First-principles data

According to r²SCAN, Th₃P₂Te (P3̄m1) has a shear modulus of 41 GPa and a tensile modulus of 108 GPa.